Simulation summary

- monoclinic K₂CaZn₂Te₄ in C2/m, No. 12: mTASK (remark: doubtful) reciprocal of the direction-averaged inverse hole effective mass 0.654 m_0
- monoclinic ordered SrCaMg₀.₅Cd₀.₅AsSb in Cm, No. 8: GGA-PBEsol reciprocal of the direction-averaged inverse hole effective mass 0.351 m_0, polycrystalline shear modulus in the Voigt-Reuss-Hill approximation 24.50 GPa, Hill Young's modulus E_H 61.19 GPa, maximum zone-centre phonon frequency ω_max of the modelled cell 270.0 cm^-1, enthalpy of mixing ΔH_mix from the Cmc21 end members SrCaMgAsSb and SrCaCdAsSb 0.207 meV atom⁻¹, Poisson's ratio (Voigt–Reuss–Hill average) 0.249
- InGaScAsS3 in Cm: r²SCAN+D3(BJ)-ATM (remark: doubtful) reciprocal of the direction-averaged inverse hole effective mass 0.516 m_0
- monoclinic Ca₂Sc₂O₅ in C2/m, No. 12: r²SCAN (remark: doubtful) reciprocal of the direction-averaged inverse hole effective mass 1.447 m_0